Q: What does hybrid DFT (HSE06) give for Lu2BaO4 [No. 227] (remark: without LO-TO splitting)?
A: The highest Γ-point phonon frequency is 592 cm^-1.

Q: What does DFT-LDA give for aluminum diboride (AlB2) [No. 191] (remark: doubtful)?
A: The elastic tensor component C44 is 63.00 GPa.

Q: What does DFT (r2SCAN) give for ordered GaSe0.5S0.5 [No. 31] (remark: doubtful: two programs disagree under PBEsol)?
A: The cell length b is 5.692 Å.

Task: estimate the PET-OMAD-S (machine-learned potential) result for Hg7S5Se2 [No. 160].
Answer: elastic tensor component C44 11.57 GPa, Poisson's ratio from the Hill-averaged bulk and shear moduli 0.386, isotropic aggregate V_P 3.057 km s⁻¹, v_t (polycrystal) 1.317 km s⁻¹ and elastic-constant Debye temperature T_D 149.0 K